First-principles data

orthorhombic Ir1 Nb1 P1 (Pnma) by r²SCAN => nearest neighbours (Ir–P) 2.33 Å, nearest neighbours (Nb–P) 2.49 Å
Mg2Ni7 (C2/m) by r²SCAN => nearest neighbours (Ni–Ni) 2.31 Å, nearest neighbours (Mg–Ni) 2.70 Å
monoclinic K2 Rb1 Te4 U1 (P2/m) by r2SCAN+rVV10 => nearest neighbours (U–Te) 2.92 Å, nearest neighbours (K–Te) 3.39 Å, nearest neighbours (Rb–Te) 3.50 Å
monoclinic Cr5 P3 U1 (P2₁/m) by r²SCAN => nearest neighbours (Cr–P) 2.34 Å, nearest neighbours (U–P) 2.88 Å
monoclinic Ca3 Cu2 O6 Sr1 (Cm) by r2SCAN+U => nearest neighbours (Cu–O) 1.91 Å, nearest neighbours (Ca–O) 2.34 Å, nearest neighbours (Sr–O) 2.40 Å
La3Pt4Ga2 (C2/m) by r²SCAN => nearest neighbours (Pt–Ga) 2.53 Å, nearest neighbours (La–Pt) 3.01 Å
cubic C1 Ni2 Ti4 (Fd-3m) by r²SCAN => nearest neighbours (Ti–C) 2.12 Å, nearest neighbours (Ti–Ni) 2.46 Å
triclinic Fe1 K1 N3 Np1 (P-1) by r²SCAN => nearest neighbours (Fe–N) 1.89 Å, nearest neighbours (Np–N) 2.01 Å, nearest neighbours (K–N) 2.93 Å
orthorhombic S3 Sc2 (Pnma) by r²SCAN => nearest neighbours (Sc–S) 2.49 Å
triclinic Ge1 Pu1 S4 Tl1 (P-1) by r2SCAN+rVV10 => nearest neighbours (Ge–S) 2.18 Å, nearest neighbours (Pu–S) 2.82 Å, nearest neighbours (Tl–S) 3.14 Å
Sc2Ni6Si (P-3m1) by r²SCAN => nearest neighbours (Ni–Si) 2.27 Å, nearest neighbours (Sc–Ni) 2.65 Å
orthorhombic Ga7 La3 Ru2 (Cmmm) by r²SCAN => nearest neighbours (Ru–Ga) 2.35 Å, nearest neighbours (La–Ga) 3.16 Å
orthorhombic Eu1 Mg1 Si1 (Pnma) by r²SCAN => nearest neighbours (Mg–Si) 2.75 Å, nearest neighbours (Eu–Si) 3.16 Å
rhombohedral Cs1 Se1 Te1 Y1 (R3m) by r2SCAN+rVV10 => nearest neighbours (Y–Se) 2.91 Å, nearest neighbours (Y–Te) 3.08 Å, nearest neighbours (Cs–Se) 3.66 Å
C6H4ClCu2N5 (Cc) by r2SCAN+rVV10 => nearest neighbours (C–H) 1.08 Å, nearest neighbours (N–N) 1.32 Å, nearest neighbours (C–N) 1.34 Å, nearest neighbours (C–C) 1.38 Å, nearest neighbours (Cu–N) 1.88 Å, nearest neighbours (Cu–Cl) 2.42 Å
triclinic C₃₀H₂₆MnN₄O₄S₂ (P-1) by r2SCAN+rVV10 => nearest neighbours (N–Mn) 2.12 Å